First-principles data

Crystal  Space group  Method  Result
CdGe₂Se₂  P-3m1  r²SCAN+rVV10  average volume per atom 24.8 A^3/atom
Zn₄MgO₅  P3m1  HSE06  lattice contribution to the a-axis thermal conductivity at 300 K (HSE06 + BTE) 40.85 W/(m·K); BTE-calculated LTC along the b axis at 300 K using HSE06 40.85 W/(m·K); lattice thermal conductivity along the c axis at 300 K (BTE, HSE06) 21.92 W/(m·K); κ-weighted median phonon MFP (HSE06, BTE, 300 K) 119.7 nm; orientation-averaged phonon thermal conductivity at 300 K excluding phonon-isotope scattering (BTE with the HSE06 hybrid functional) 37.69 W/(m·K); 4-phonon scattering normalised by total scattering for heat-transporting modes at 300 K (phonon Boltzmann equation, HSE06 hybrid DFT) 8.3 %